Formula & Space group & System & Method & Remark & Result \\
\hline
decomposition of adsorbed Co(CH3N(CH3)CH2CHN(CH3)CH3) to an adsorbed Co atom and adsorbed CH3N(CH3)CH2CHN(CH3)CH3 on the Si-terminated (111) surface of CoSi2 & - & - & harmonic transition-state theory on rev-vdW-DF2 & this method missed its lab check on barriers & lg(k_fwd/s⁻¹) at 200 °C 4.5; lg(k_fwd/s⁻¹) at 300 °C 6.1; lg(k_fwd/s⁻¹) at 400 °C 7.3; log10 k_b (s⁻¹ per site, unit coverages) at 300 °C 9.3 \\
alpha-quartz silicon(IV) oxide & - & nearest-neighbor As_Si–F_i pair, q = -1, S = 1/2, approximately C1 symmetry & r²SCAN on HSE06 geometries & this charge is never the stable one & N↑ − N↓ summed over all As atoms 0.42 electrons; N↑ − N↓ summed over all F atoms 0.09 electrons; N↑ − N↓ summed over all O atoms 0.48 electrons; N↑ − N↓ summed over all Si atoms 0.01 electrons \\
B-substituted wurtzite AlN (8.33% of all cation sites) with neighboring c-plane cation layers filled one by one & - & relaxed lattice, Al44B4N48 simulation cell, single ferroelectric domain & r²SCAN+rVV10 & this method missed its lab check & piezoelectric modulus d33 4.9 pm/V; piezoelectric modulus d31 -2.0 pm/V; piezoelectric modulus d15 -1.9 pm/V; thin-film piezoelectric coefficient d33,f along c, substrate-clamped 3.81 pm/V \\
MoCl2* + H* → MoCl* + HCl* on Si-terminated tetragonal MoSi2(112) & - & - & rev-vdW-DF2 & - & d(Mo–Cl) at the transition state for the bond being cleaved 3.10 angstrom; forming Cl-H bond distance at the TS 1.31 angstrom; ν‡ (magnitude of the imaginary frequency, fixed slab) 36 1/cm; net adsorbate charge at the transition state from Bader analysis -0.05 e; change in forward activation energy on including zero-point energy -0.02 eV \\
amorphous In-Ga-Zn-O (In:Ga:Zn = 1:2:1) & - & O vacancy (charge +1; the missing O was bonded to 1 In, 2 Ga and 1 Zn; nearest metals Ga at 1.8 Å, In at 1.9 Å, Ga at 2.1 Å, Zn at 2.5 Å and Zn at 3.5 Å) & HSE06 on r²SCAN geometries & not checked against measurements; a learned potential made the glass; this form is never the stable one in HSE06 & root-mean-square width of the entire electron spin resonance spectrum arising from indium, gallium and hydrogen hyperfine interactions 135.9 mT; overall ESR hyperfine broadening from In, Ga and H nuclei (standard deviation σ, single dominant nucleus excluded) 40.3 mT; unpaired-spin participation ratio relative to the cell size (about 170 atoms) 0.045 \\
pristine (100) surface of TiN & - & MoF6 adsorbed, lateral cell area: 1.16 nm² & rev-vdW-DF2//r²SCAN+rVV10 & not checked against measurements; a structure isn't fully relaxed & energy change on adsorption of the intact molecule (negative if bound) -4.05 eV \\
antipolar orthorhombic (Pbca) HfO2 with Ce on 6.25% of the cation sites & - & clamped to the polar phase's (111) plane at +1% biaxial strain, in its own lowest orientation, one quasi-random Hf30Ce2O64 cell & HSE06 on r²SCAN+rVV10 geometries & not checked against measurements & energy referenced to the polar Pca21 film -6.5 meV per formula unit \\
amorphous In-Ga-Zn-O (In:Ga:Zn = 2:1:1) & - & O atom (bonded to 3 In and 1 Zn; 2.71 Å from the defect) at interstitial H (charge -1; as a hydroxyl; nearest metals In at 2.6 Å, Zn at 2.6 Å, In at 2.6 Å, In at 2.6 Å and Zn at 2.7 Å) & HSE06 on r²SCAN geometries & such values missed their lab check; a learned potential made the glass; it may ionize in a larger cell; metals trap two of the electrons, and in HSE06 such forms are almost never as stable as charge +1 & ¹⁷O quadrupolar coupling constant C_Q 2.76 MHz \\
CoCp2 adsorbed on Ir(111), with a quarter layer of O in fcc hollows (2×2) & - & molecularly adsorbed at 0.98 per nm² & r²SCAN+rVV10 & - & deformation energy of the substrate 0.05 eV; E_def(adsorbate) 0.20 eV; interaction term of the adsorption energy, with adsorbate and surface in their deformed geometries -2.12 eV; E_ads,nl (nonlocal dispersion part of the adsorption energy) -0.66 eV \\
ferroelectric ZrO2 (space group Pca2_1) with lanthanum on 12.5% of the cation sites filling contiguous a-normal cation layers in succession and compensated by vacancies on 3.12% of the oxygen sites & - & stress-free conditions, Zr28La4O62 computational cell, 32 formula units reversing polarization by the lowest-barrier unconstrained path located & r²SCAN+rVV10 & a more distorted form of the stress-free polar phase is lower & volume per cation at the transition state 35.32 Å³; computed E_gap (at the transition state) 3.52 eV \\
gaseous TaF4(OtBu) & - & name: (tert-butoxo)tetrafluorotantalum & ωB97M-V without VV10//ωB97X-D3(BJ) & - & net dipole moment 4.65 D \\
solution-phase equilibrium [WO2Cl2(OH)(H2O)]⁻ ⇄ [WO2Cl2(OH)2]²⁻ + H⁺ (solvent: water) & - & - & r²SCAN-D4/SMD//B3LYP-D4 with 12 explicit outer waters & the same calculation in ωB97M-V/SMD missed its lab check; the method's mean absolute error on like measurements is 2.6 log units & ionisation constant pKa at 25 °C -0.4 \\
amorphous InGaZnO4 (cooled at 3 K/ps) & - & Ga atom (neighbours O at 1.83, 1.84, 1.84 and 1.92 Å; nearest metal Zn at 3.16 Å; 2.75 Å from the defect) at interstitial H (charge 0; as H on metal; nearest metals Zn at 1.8 Å, Ga at 2.7 Å, Zn at 2.8 Å, Ga at 3.1 Å and Ga at 3.2 Å) & HSE06 on r²SCAN geometries & a learned potential made the glass; this form is never the stable one in HSE06 & s-orbital spin population in the atom's PAW sphere -0.001 electrons; p-electron spin moment of the atom within its PAW sphere -0.002 electrons; on-site d spin population (PAW sphere) 0.000 electrons \\
gas-phase dissociation BMe2(NSi2H6) → BMe(NSi2H6) + CH3 & - & - & ωB97M-V//ωB97X-D3(BJ) & not checked against measurements & energy required to break the bond at T = 0 K 4.42 eV \\
cobalt monosilicide (CoSi) & P213 & free-standing wire, 0.59 nm across and running along [111],, 20-atom Co10Si10 repeat unit, axial transport at 300 K & PBEsol on rescaled r²SCAN geometries & not checked against measurements; a lower magnetic state may have been missed & conductance in the ballistic limit 1.52 G₀; specific ballistic conductance G_b/A 0.424 ×10¹⁵ S/m²; area-normalized ballistic conductance relative to bulk 5.44; electrical conductivity normalized to the bulk value for the same constant relaxation time 4.41; ratio of majority-spin to total ballistic conductance 6.0 % \\
the reaction CHNH2* → CHNH* + H* on N-terminated ε-TaN(10-11) & - & - & harmonic transition-state theory on r²SCAN+rVV10//rev-vdW-DF2 & the same calculation in rev-vdW-DF2 missed its lab check on barriers & lg(k_fwd/s⁻¹) at 200 °C 6.0; lg(k_fwd/s⁻¹) at 300 °C 7.2; lg(k_fwd/s⁻¹) at 400 °C 8.0; log10 k_b (s⁻¹ per site, unit coverages) at 300 °C -6.6 \\
bare WC(0001), ending in W & - & etch step SF6(g) → 3 F (each on 1 W) + SF3 (near the surface, with no covalent bond to it), where the SF3 is held as a cation (SF6 breaking its S-F bond), lateral cell area of 0.88 nm² & rev-vdW-DF2//r²SCAN+rVV10 & not checked against measurements & adsorption energy before reaction (negative if bound) -0.20 eV; reaction energy relative to the separated reactants -4.17 eV \\
Mg-decorated Σ5 (310)[001] symmetric tilt GB in face-centred cubic Cu & - & solute in place of Cu, solute density per area 4.95 nm⁻² & PBEsol + Landauer transport & the same calculation in r2SCAN missed its lab check on pure metals' clean boundaries; may not be converged & change in specific resistance relative to the clean grain boundary 0 fΩ m²; area-specific resistance 0.151 fΩ m²; average electron reflection coefficient 14.8 %; area-normalized Landauer conductance 0.9781 ×10¹⁵ S/m² \\
a free-standing (001) film of 6 cation layers cut from polar orthorhombic (Pca21) Hf0.5Zr0.5O2 & - & polar axis c, Hf and Zr in alternate planes, with 1 × (O replaced by 2 Cl) on each face per 26 Å² cell, faces named by its polarization as cut & one-shot HSE06 on r²SCAN+rVV10 orbitals and geometries & not checked against measurements; the film left that phase as it relaxed, and what it became depends on the search; rough, as the bare film leaves this phase & ΔE per O → 2 Cl exchange vs. the bare slab (HCl in, H2O out, negative if favorable) -0.724 eV \\
amorphous In-Ga-Zn oxide (In:Ga:Zn = 2:1:2) & - & O atom (bonded to 2 In, 1 Ga and 1 Zn; 3.40 Å from the defect) at interstitial H (charge -1; as a hydroxyl; nearest metals Ga at 2.3 Å, In at 2.4 Å, Zn at 2.7 Å, In at 2.7 Å and Zn at 2.8 Å) & HSE06 on r²SCAN geometries & such values missed their lab check; a learned potential made the glass; it may ionize in a larger cell; metals trap two of the electrons, and in HSE06 such forms are almost never as stable as charge +1; the sign means little, as η is near 1 & ¹⁷O quadrupolar coupling constant C_Q 1.20 MHz \\
amorphous Ga-Zn-O with Ga:Zn = 2:1 & - & O atom (bonded to 3 Ga; 3.06 Å from the defect) at an O vacancy holding two H (charge +2; as one H on metal and a hydroxyl; the missing O was bonded to 3 Ga; nearest metals Ga at 1.6 Å, Ga at 2.0 Å, Ga at 2.3 Å, Zn at 3.1 Å and Ga at 3.2 Å) & HSE06 on r²SCAN geometries & such values missed their lab check; a learned potential made the glass & ¹⁷O quadrupolar coupling constant C_Q 6.74 MHz \\
amorphous Si3N4 with surface densities of 4.3 NH2 and 4.3 NH per nm² & - & HfCl4 adsorbed on a full inhibitor layer of HCOOH (bound by HCOOH + NH2* → CHO2* + NH3; 4.3 per nm²), lateral cell area: 1.16 nm² & optB88-vdW//r²SCAN+rVV10 & not checked against measurements; one patch of a glass that a learned potential made; the slab has a lower form & energy change on adsorption of the intact molecule (negative if bound) -1.57 eV \\
SiHF* → SiH* + F* on Mo(111) & - & - & harmonic transition-state theory on rev-vdW-DF2 & this method missed its lab check on barriers & lg(k_fwd/s⁻¹) at 200 °C 10.9; lg(k_fwd/s⁻¹) at 300 °C 11.3; lg(k_fwd/s⁻¹) at 400 °C 11.5; log10 k_b (s⁻¹ per site, unit coverages) at 300 °C 7.7 \\
benzotriazole adsorbed on hydroxylated anatase TiO2(001), with 4.7 terminal OH per nm² & - & molecularly adsorbed at 0.78 per nm² & HSE06-D3//r²SCAN+rVV10 & not checked against measurements; the real surface's reconstruction is left out & adsorbate binding energy E_b (more negative = stronger binding) -1.17 eV \\
3-atom Cu cluster on the bare m-ZrO2(-111) surface & - & not reacted with the substrate & DFT (PBEsol) & the same calculation in r2SCAN+rVV10 missed its lab check & energy of the heaped or upright form less the flat-lying form 0.33 eV \\
STHs (O-O peroxide defect, q = +2) in a-In-Zn-O (In/Zn = 1/5) & - & within a few Å of an O site at E_V, original Zn–O bond distances 1.88/2.01/2.06/2.09 Å & r2SCAN meta-GGA & a learned potential made the glass; not checked against measurements, and a related check on crystals missed; a single hole may be bound too weakly; one site in one model; the holes would rather be in the valence band & effective correlation energy U_eff 0.03 eV \\
pristine monoclinic HfO2(-111) & - & one impact of a neutral 35 eV Ar atom, incident along the normal, aimed at a point 0.1 Å from the highest Hf atom, on a line that passes 1.69 Å from O at the top and 0.10 Å from Hf 0.9 Å below the top, slab at 0 K & r²SCAN molecular dynamics & not checked against measurements; one trajectory, not a mean & kinetic energy of the scattered Ar 15.52 eV; E_f/E_i of the scattered Ar 44.3 %; polar exit angle θ_f of scattered Ar, measured from the normal 10 degrees; scattering angle of reflected Ar relative to the incident direction 170 degrees \\
CH2CHCHCH2* → CH2CHCCH2* + H* on Rh(111) & - & - & harmonic transition-state theory on RPBE//rev-vdW-DF2 & - & lg(k_fwd/s⁻¹) at 200 °C 8.2; lg(k_fwd/s⁻¹) at 300 °C 9.0; lg(k_fwd/s⁻¹) at 400 °C 9.6; log10 k_b (s⁻¹ per site, unit coverages) at 300 °C 8.7; log10 of the reactive sticking coefficient at 300 °C -0.8 \\
corundum (aluminum(III) oxide) & - & point defect Se_O, total magnetization (μB): 1 for q = +1, 0 for q = 0 & r2SCAN meta-GGA & one charge is never the lowest (negative U); such energies were too low in their lab check & photon energy of vertical emission on electron capture at charge +1, if radiative 4.34 eV; vertical photoionisation energy for electron release from charge state 0 6.55 eV; classical (Franck-Condon) emission energy for radiative hole capture at charge 0 0.60 eV; E_abs for hole photoemission to the valence band from q = +1 (vertical) 2.82 eV \\
unsupported (0001) nanosheet of 6 cation layers taken from the wurtzite polymorph of AlN (P6_3mc) & - & 2×2 cell, adsorbates: OH⁻ (positive face) and H⁺ (negative face), coverage 2 per 33 Å² on each face & r²SCAN+rVV10 & not checked against measurements & average nearest-neighbour bond length in cation plane 1 starting from the polarisation's positive face 1.915 angstrom; average nearest-neighbour bond length in cation plane 2 starting from the polarisation's positive face 1.870 angstrom; average nearest-neighbour bond length in cation plane 3 starting from the polarisation's positive face 1.874 angstrom; average nearest-neighbour bond length in cation plane 4 starting from the polarisation's positive face 1.874 angstrom; average nearest-neighbour bond length in cation plane 5 starting from the polarisation's positive face 1.873 angstrom; average nearest-neighbour bond length in cation plane 6 starting from the polarisation's positive face 1.861 angstrom \\
wurtzite-structure GaN with 4.17% of its cation sites occupied by B & - & (0001) film, +3% biaxial strain, one Ga46B2N48 SQS & DFT-LDA & not checked against measurements & static dielectric tensor component ε_11 = ε_22 at constant strain (3 ∥ c) 10.90; ε_zz (static, z ∥ c) at constant strain 11.13 \\
adsorbed H2O2 on bare W(110) & - & coverage 0.88 per nm², reacted: split into 2 × OH (on W), 1 O-O bond opened & RPBE & the same calculation in r2SCAN+rVV10 missed its lab check; other products may be lower & E_ads for reactive adsorption from the gas phase (negative if exothermic) -5.09 eV \\